First-principles data

- SrCdBiH [R-3m], element: Sr: PBEsol, harmonic lowest Γ-point optical phonon frequency (PBEsol, negative if imaginary) 41 cm-1, highest zone-centre vibrational frequency in PBEsol neglecting LO–TO splitting 1287 cm-1, PBEsol frequency of the softest cell-doubling mode (negative values denote imaginary modes) 22 cm-1, PBEsol minimum phonon frequency ω_min (negative if imaginary, otherwise set to 0) 0 cm-1, ω_max (PBEsol phonons) 1293 cm-1, average phonon frequency (PBEsol) 267 cm-1
- NbReO6 [R3]: r²SCAN mass per unit volume 5.70 g/cm^3, energy relative to the most stable decomposition products 12 meV per atom, cohesion energy 6.05 eV atom⁻¹